Calculated properties

Within PET-OMat-S (machine-learned potential), Cd₂Pt₆Si in C2/m (remark: without LO-TO splitting) is found to have a highest optical phonon frequency at Γ of 451 cm-1. Within MACE-MPA-0 (machine-learned potential), Sr₂AuSn in Amm2 (remark: doubtful: it relaxed to a cell whose proportions differ from the given one's by over 8%; without LO-TO splitting) is found to have a highest optical phonon frequency at Γ of 120 cm-1. An atomically thin sheet of tin selenide (under an in-plane biaxial strain of +1.5%) was studied in PBEsol (remark: without LO-TO splitting), where its highest optical phonon frequency at Γ equals 203 cm-1. Within PET-OMat-S (machine-learned potential), AgGa₂PSe₂ in I-4m2 (remark: without LO-TO splitting) is found to have a highest optical phonon frequency at Γ of 339 cm-1. Within SevenNet-l3i5 (machine-learned potential), K₃MgZn₂P₃O₁₂ in C2 (remark: without LO-TO splitting) is found to have a highest optical phonon frequency at Γ of 1092 cm-1. Within MACE-MPA-0 (machine-learned potential), SrB₂PbS₆ in R-3 (remark: without LO-TO splitting) is found to have a highest optical phonon frequency at Γ of 683 cm-1. Mg₅Ag₆Ga in Immm was studied in PET-MAD-S 1.6 (machine-learned potential) (remark: without LO-TO splitting), where its highest optical phonon frequency at Γ equals 256 cm-1. Lu₃NiGa₂Ge₃ in P-62m was studied in PET-OMat-S (machine-learned potential) (remark: without LO-TO splitting), where its highest optical phonon frequency at Γ equals 215 cm-1.